Simulation summary

Crystal; Space group; Functional; Result
LiHgBr3; Cmc21; r2SCAN+rVV10 shifted to the HSE06 gap; "threshold energy for direct absorption of 1 per micrometer 2.98 eV; computed excess of the optical onset over the energy gap 0.09 eV; threshold energy for direct absorption of 10 per micrometer 3.74 eV; linear absorption coefficient (direct transitions, 589 nm) 0.00 per μm; maximum theoretical PV efficiency for a 0.5-micrometer-thick absorber (direct absorption only) 5.0 %"
CaCoRhGe2; I-4m2; r²SCAN; "Co–Ge nearest-neighbor distance 2.39 Å; Rh–Ge nearest-neighbor distance 2.39 Å; Ca–Ge nearest-neighbor distance 3.16 Å"
Mo4O4(PO4)5; Cc; r2SCAN+U; "Mo 4d PDOS per atom integrated over occupied states 3.4; mean energy of the filled molybdenum 4d states measured from the valence band edge -5.37 eV; P 3p PDOS per atom integrated over occupied states 1.0; mean energy of the filled phosphorus 3p states measured from the valence band edge -6.31 eV; O 2p PDOS per atom integrated over occupied states 4.9; mean energy of the filled oxygen 2p states measured from the valence band edge -4.00 eV"
SrRh2GaSi; P4/nmm; r²SCAN; "reflectance at 450 nm 49 %; reflectance at 550 nm 55 %; reflectance at 633 nm 60 %; reflectance at 650 nm 63 %"